First-principles data

Q: What does r2SCAN meta-GGA give for chalcopyrite CdGeP₂ (I-42d)?
A: The in-plane electron effective mass m*ab is 0.12 m0 and the c-axis electron effective mass is 0.10 m0.

Task: estimate the r²SCAN+rVV10 result for LaBiOSe₂ (P4/nmm).
Answer: in-plane electron effective mass m*ab 0.13 m0 and c-axis electron effective mass 7.8 m0